Calculated properties

DD-PBE0 gives interstitial H in amorphous In2O3 (in cells of 150 atoms) (electron chemical potential at the CBM, ½H<sub>2</sub> as the reservoir) (remark: a learned potential made the glass; not checked against measurements; some of its traps are shallow in r2SCAN, and may ionise in a larger cell) a std. dev. of formation energy over sites, q = -1 of 0.75 eV.